First-principles data

4H-SiC in P63mc, Mg on Si's site next to interstitial F, 4H polytype, charge +1, C1 but nearly Cs symmetry, local vibrational mode: the 2nd highest of 5, mostly of atoms other than the defect's F and Mg, in a phonon gap; DFT (r2SCAN) (remark: the ground state's spin is unsure); kinetic energy fraction of the mode localized on a C neighbor at 2.23 Å from the defect Mg: 0.33; kinetic energy fraction of the mode localized on a C neighbor at 2.02 Å from the defect Mg: 0.29; kinetic energy fraction of the mode localized on a Si neighbor at 2.54 Å from the defect Mg: 0.09; mode kinetic energy fraction on the defect Mg: 0.04
ferroelectric orthorhombic HfO₂, Sr substituting for Hf complexed with N substituting for O, charge +2, at a 3-fold site of O, C1 symmetry, local vibrational mode: the 2nd highest of 2, an asymmetric O-N-O stretch; DFT (r2SCAN); mode kinetic energy fraction on the defect N: 0.57; modal KE fraction (O neighbour, 1.37 Å from defect N): 0.29; modal KE fraction (O neighbour, 1.35 Å from defect N): 0.12
cubic Y₂O₃ in No. 206, interstitial O complexed with Hf substituting for Y, charge -1, C1 symmetry, local vibrational mode: the 2nd highest of 3; DFT (r2SCAN) (remark: may lie within the host's longitudinal optical band); squared amplitude of the normalized mass-weighted eigenvector on one O atom at a distance of 2.49 Å from the defect O: 0.31; mode kinetic energy fraction on the defect O: 0.20; squared amplitude of the normalized mass-weighted eigenvector on one O atom at a distance of 2.65 Å from the defect O: 0.08; squared amplitude of the normalized mass-weighted eigenvector on one O atom at a distance of 2.53 Å from the defect O: 0.06; kinetic energy distribution (KED) fraction of the mode for O at 2.71 Å from the defect O (higher-share atom of 2): 0.04; kinetic energy distribution (KED) fraction of the mode for O at 2.71 Å from the defect O (lower-share atom of 2): 0.03
GaAs, H in an interstitial position complexed with S substituting for As, charge 0, C3v symmetry, local vibrational mode: the 2nd highest of 4, a bend or wag of H across its bond to Ga, 2-fold degenerate; DFT (r2SCAN); mode kinetic energy fraction on the defect H: 0.99
InP, P vacancy complexed with N substituting for P, charge -1, C1 symmetry, local vibrational mode: the 3rd highest of 3; DFT (r2SCAN); mode kinetic energy fraction on the defect N: 0.91; tilt of the defect N atom's oscillation direction away from ⟨111⟩: 7 deg
GaN, Be in an interstitial position complexed with B substituting for Ga, charge +2, Cs symmetry, local vibrational mode: the 6th highest of 13, mostly of atoms other than the defect's B and Be, in a phonon gap; DFT (r2SCAN); modal KE fraction (N neighbour, 1.46 Å from defect B): 0.26; modal KE fraction (N neighbour, 1.64 Å from defect Be): 0.25; modal KE fraction (N neighbour, 1.80 Å from defect Be): 0.13; modal KE fraction (N neighbour, 1.56 Å from defect B): 0.06; modal KE fraction (N neighbour, 1.55 Å from defect B): 0.04; kinetic energy fraction of the mode localized on a Ga neighbor at 2.29 Å from the defect Be: 0.03
2H-MoS₂ in No. 194, W substituting for Mo complexed with N substituting for S, 2H polytype, at the measured lattice, charge 0, Cs symmetry, local vibrational mode: the 3rd highest of 3; DFT (r2SCAN); mode kinetic energy fraction on the defect N: 0.93; mode KE fraction on one Mo at 2.02 Å from defect N (higher of 2 values): 0.03; mode KE fraction on one Mo at 2.02 Å from defect N (lower of 2 values): 0.02; angle between the c axis and the displacement of the defect N atom: 87 deg
zinc-blende AlAs in F-43m, Be on Al's site next to O on As's site, charge 0, C3v symmetry, local vibrational mode: the 6th highest of 7, in a phonon gap; DFT (r2SCAN); mode kinetic energy fraction on the defect Be: 0.02; tilt of the defect O atom's oscillation direction away from ⟨111⟩: 1 deg